Calculated properties

an isolated pair of neutral C and K atoms, lowest electronic state found, classical scattering by the repulsive part of the potential, by centre-of-mass energy
functional: scalar-relativistic Hartree-Fock
remark: not checked against measurements
momentum-transfer cross section (at 100 eV): 2.10 Å²
momentum-transfer cross section (at 300 eV): 1.14 Å²
momentum-transfer cross section (at 1000 eV): 0.454 Å²
momentum-transfer cross section (at 3000 eV): 0.175 Å²

an isolated pair of neutral H and N atoms, lowest electronic state found, classical scattering by the repulsive part of the potential, by centre-of-mass energy
functional: scalar-relativistic PBE0
remark: not checked against measurements
momentum-transfer cross section (at 100 eV): 0.379 Å²
momentum-transfer cross section (at 300 eV): 0.142 Å²
momentum-transfer cross section (at 1000 eV): 0.0333 Å²

free pair of neutral gold and bismuth atoms, lowest-energy state found, classical scattering from the repulsive branch, as a function of c.m. collision energy
functional: scalar-relativistic Hartree-Fock
remark: not checked against measurements
momentum-transfer cross section (at 100 eV): 6.33 Å²
momentum-transfer cross section (at 300 eV): 4.23 Å²
momentum-transfer cross section (at 1000 eV): 2.49 Å²
momentum-transfer cross section (at 3000 eV): 1.43 Å²

an isolated pair of neutral Kr and Rh atoms, lowest electronic state found, classical scattering by the repulsive part of the potential, by centre-of-mass energy
functional: scalar-relativistic ωB97M-V
remark: not checked against measurements
momentum-transfer cross section (at 100 eV): 4.65 Å²
momentum-transfer cross section (at 300 eV): 3.00 Å²
momentum-transfer cross section (at 1000 eV): 1.67 Å²
momentum-transfer cross section (at 3000 eV): 0.868 Å²

free pair of neutral aluminum and lanthanum atoms, lowest-energy state found, classical scattering from the repulsive branch, as a function of c.m. collision energy
functional: scalar-relativistic r2SCAN
remark: not checked against measurements
momentum-transfer cross section (at 100 eV): 4.49 Å²
momentum-transfer cross section (at 300 eV): 2.49 Å²
momentum-transfer cross section (at 1000 eV): 1.23 Å²
momentum-transfer cross section (at 3000 eV): 0.582 Å²

free pair of neutral neon and mercury atoms, lowest-energy state found, classical scattering from the repulsive branch, as a function of c.m. collision energy
functional: scalar-relativistic PBE0
remark: not checked against measurements
momentum-transfer cross section (at 100 eV): 3.71 Å²
momentum-transfer cross section (at 300 eV): 2.20 Å²
momentum-transfer cross section (at 1000 eV): 1.13 Å²
momentum-transfer cross section (at 3000 eV): 0.557 Å²

free pair of neutral magnesium and zirconium atoms, lowest-energy state found, classical scattering from the repulsive branch, as a function of c.m. collision energy
functional: scalar-relativistic CCSD(T)
remark: not checked against measurements; less sure, as one determinant describes the pair poorly
momentum-transfer cross section (at 100 eV): 3.74 Å²
momentum-transfer cross section (at 300 eV): 2.04 Å²
momentum-transfer cross section (at 1000 eV): 0.992 Å²
momentum-transfer cross section (at 3000 eV): 0.462 Å²

an isolated pair of neutral Si and Sb atoms, lowest electronic state found, classical scattering by the repulsive part of the potential, by centre-of-mass energy
functional: scalar-relativistic CCSD(T)
remark: not checked against measurements
momentum-transfer cross section (at 100 eV): 4.02 Å²
momentum-transfer cross section (at 300 eV): 2.40 Å²
momentum-transfer cross section (at 1000 eV): 1.25 Å²

free pair of neutral hafnium and osmium atoms, lowest-energy state found, classical scattering from the repulsive branch, as a function of c.m. collision energy
functional: scalar-relativistic PBE0
remark: not checked against measurements
momentum-transfer cross section (at 100 eV): 4.94 Å²
momentum-transfer cross section (at 300 eV): 3.43 Å²
momentum-transfer cross section (at 1000 eV): 2.11 Å²
momentum-transfer cross section (at 3000 eV): 1.26 Å²

free pair of neutral gallium and rubidium atoms, lowest-energy state found, classical scattering from the repulsive branch, as a function of c.m. collision energy
functional: scalar-relativistic MP2
remark: not checked against measurements
momentum-transfer cross section (at 100 eV): 4.26 Å²
momentum-transfer cross section (at 300 eV): 2.55 Å²
momentum-transfer cross section (at 1000 eV): 1.40 Å²
momentum-transfer cross section (at 3000 eV): 0.735 Å²

an isolated pair of neutral Nb and Ta atoms, lowest electronic state found, classical scattering by the repulsive part of the potential, by centre-of-mass energy
functional: scalar-relativistic r2SCAN
remark: not checked against measurements
momentum-transfer cross section (at 100 eV): 4.66 Å²
momentum-transfer cross section (at 300 eV): 3.16 Å²
momentum-transfer cross section (at 1000 eV): 1.87 Å²
momentum-transfer cross section (at 3000 eV): 1.05 Å²

free pair of neutral nickel and palladium atoms, lowest-energy state found, classical scattering from the repulsive branch, as a function of c.m. collision energy
functional: scalar-relativistic CCSD(T)
remark: not checked against measurements
momentum-transfer cross section (at 100 eV): 3.98 Å²
momentum-transfer cross section (at 300 eV): 2.52 Å²
momentum-transfer cross section (at 1000 eV): 1.40 Å²
momentum-transfer cross section (at 3000 eV): 0.769 Å²

free pair of neutral argon and rubidium atoms, lowest-energy state found, classical scattering from the repulsive branch, as a function of c.m. collision energy
functional: scalar-relativistic MP2
remark: not checked against measurements
momentum-transfer cross section (at 100 eV): 4.56 Å²
momentum-transfer cross section (at 300 eV): 2.55 Å²
momentum-transfer cross section (at 1000 eV): 1.20 Å²

free pair of neutral cesium and lead atoms, lowest-energy state found, classical scattering from the repulsive branch, as a function of c.m. collision energy
functional: scalar-relativistic PBE0
remark: not checked against measurements
momentum-transfer cross section (at 100 eV): 6.53 Å²
momentum-transfer cross section (at 300 eV): 4.15 Å²
momentum-transfer cross section (at 1000 eV): 2.39 Å²
momentum-transfer cross section (at 3000 eV): 1.33 Å²

free pair of neutral boron and lanthanum atoms, lowest-energy state found, classical scattering from the repulsive branch, as a function of c.m. collision energy
functional: scalar-relativistic r2SCAN
remark: not checked against measurements
momentum-transfer cross section (at 100 eV): 2.83 Å²
momentum-transfer cross section (at 300 eV): 1.57 Å²
momentum-transfer cross section (at 1000 eV): 0.726 Å²
momentum-transfer cross section (at 3000 eV): 0.309 Å²

free pair of neutral neon and tantalum atoms, lowest-energy state found, classical scattering from the repulsive branch, as a function of c.m. collision energy
functional: scalar-relativistic CCSD(T)
remark: not checked against measurements
momentum-transfer cross section (at 100 eV): 3.27 Å²
momentum-transfer cross section (at 300 eV): 1.94 Å²
momentum-transfer cross section (at 1000 eV): 1.02 Å²
momentum-transfer cross section (at 3000 eV): 0.508 Å²

free pair of neutral nickel and bromine atoms, lowest-energy state found, classical scattering from the repulsive branch, as a function of c.m. collision energy
functional: scalar-relativistic LDA
remark: not checked against measurements
momentum-transfer cross section (at 100 eV): 3.57 Å²
momentum-transfer cross section (at 300 eV): 2.31 Å²
momentum-transfer cross section (at 1000 eV): 1.29 Å²
momentum-transfer cross section (at 3000 eV): 0.660 Å²

free pair of neutral hydrogen and phosphorus atoms, lowest-energy state found, classical scattering from the repulsive branch, as a function of c.m. collision energy
functional: scalar-relativistic MP2
remark: not checked against measurements
momentum-transfer cross section (at 100 eV): 0.731 Å²
momentum-transfer cross section (at 300 eV): 0.268 Å²
momentum-transfer cross section (at 1000 eV): 0.0736 Å²
momentum-transfer cross section (at 3000 eV): 0.0186 Å²

free pair of neutral aluminum and cobalt atoms, lowest-energy state found, classical scattering from the repulsive branch, as a function of c.m. collision energy
functional: scalar-relativistic LDA
remark: not checked against measurements
momentum-transfer cross section (at 100 eV): 2.76 Å²
momentum-transfer cross section (at 300 eV): 1.68 Å²
momentum-transfer cross section (at 1000 eV): 0.806 Å²
momentum-transfer cross section (at 3000 eV): 0.370 Å²

free pair of neutral zirconium and niobium atoms, lowest-energy state found, classical scattering from the repulsive branch, as a function of c.m. collision energy
functional: scalar-relativistic ωB97M-V
remark: not checked against measurements
momentum-transfer cross section (at 100 eV): 4.59 Å²
momentum-transfer cross section (at 300 eV): 3.03 Å²
momentum-transfer cross section (at 1000 eV): 1.69 Å²
momentum-transfer cross section (at 3000 eV): 0.879 Å²

free pair of neutral beryllium and cadmium atoms, lowest-energy state found, classical scattering from the repulsive branch, as a function of c.m. collision energy
functional: scalar-relativistic Hartree-Fock
remark: not checked against measurements
momentum-transfer cross section (at 100 eV): 2.38 Å²
momentum-transfer cross section (at 300 eV): 1.31 Å²
momentum-transfer cross section (at 1000 eV): 0.567 Å²
momentum-transfer cross section (at 3000 eV): 0.237 Å²

free pair of neutral hydrogen and argon atoms, lowest-energy state found, classical scattering from the repulsive branch, as a function of c.m. collision energy
functional: scalar-relativistic ωB97M-V
remark: not checked against measurements
momentum-transfer cross section (at 100 eV): 0.795 Å²
momentum-transfer cross section (at 300 eV): 0.326 Å²
momentum-transfer cross section (at 1000 eV): 0.0904 Å²
momentum-transfer cross section (at 3000 eV): 0.0234 Å²

an isolated pair of neutral Cd and Ir atoms, lowest electronic state found, classical scattering by the repulsive part of the potential, by centre-of-mass energy
functional: scalar-relativistic LDA
remark: not checked against measurements
momentum-transfer cross section (at 100 eV): 5.40 Å²
momentum-transfer cross section (at 300 eV): 3.55 Å²
momentum-transfer cross section (at 1000 eV): 2.07 Å²
momentum-transfer cross section (at 3000 eV): 1.18 Å²

free pair of neutral niobium and osmium atoms, lowest-energy state found, classical scattering from the repulsive branch, as a function of c.m. collision energy
functional: scalar-relativistic LDA
remark: not checked against measurements
momentum-transfer cross section (at 100 eV): 4.63 Å²
momentum-transfer cross section (at 300 eV): 3.21 Å²
momentum-transfer cross section (at 1000 eV): 1.93 Å²
momentum-transfer cross section (at 3000 eV): 1.08 Å²